CsCdCoH6 [P312], at 3 GPa by AM05 => calculated bandgap energy 1.83 eV
Al5As5InSb [Cm] by MACE-MPA-0 (machine-learned potential) => lowest zone-center optical phonon frequency (negative if imaginary) 54.55 1/cm
HfHgN2 [P3m1] by PET-OMAD-S+D3(BJ) (machine-learned potential) => V/N 13.4 Å^3/atom
Al3BaCu6Eu2 [C2/m], under biaxial strain of +3.6% in the (010) plane, other dimensions fixed by hybrid DFT (HSE06) => magnetic moment 1.26 μB/atom